Computed values

Crystal, Symmetry, Case, Theory, Remark, Result, observed
AgBiCr2O8, I-4, "V substituting for Cr (site 1 of 2), 1 in 8", HSE, -, net spin magnetisation per cell 1 μ_B, -
HfZrSnS6, R3, -, HSE12, -, calculated band gap 1.74 eV, -
Nb₅TaAs₂P₄, #8, -, v2-sregTM, -, DOS near E_F (about ±0.4 eV) 0.242 states/eV per atom, -
cesium magnesium iodide, #194, -, r²SCAN, -, calculated band gap 3.71 eV, "band gap 4.8 eV (CsNiCl3 type, approximate value)"
Zn₄Y₃Mg, #166, -, HSE, -, DOS near E_F (about ±0.4 eV) 0.482 states/eV per atom, -
(100) GaIn₅P₆ surface, #5, 12.3 Å film, SevenNet-0 (machine-learned potential), -, surface formation energy 0.54 J/m², -
Ba3IrO6, C2/m, -, GGA-PBEsol, -, magnetic moment 0.29 Bohr magnetons per atom, -
(110) PdPtTe₄ surface, #12, 11.9 Å film, r²SCAN, -, calculated band gap 0.00 eV, -
GaAlS3, R32, "P substituting for S (site 1 of 2), 1 in 24", LDA, doubtful: it includes the strain energy of another functional's geometry, energy of substitution 2.50 eV, -
2H-MoTe2, P63/mmc, -, r2SCAN+rVV10, -, length of lattice vector a 3.542 Å; unit cell dimension c 14.18 Å, "a = 3.52, c = 13.97 Å (hexagonal)"
YMn2GeSi, -, "(100) film, about 8 Å thick, with Re for the outermost Mn", HSE, -, DOS near E_F (about ±0.2 eV) 0.519 states/eV per atom, -
Rb2ScAgF6, R-3, -, HSE, -, calculated maximum gap around the Fermi energy 5.298 eV; calculated occupied-unoccupied gap 5.298 eV, -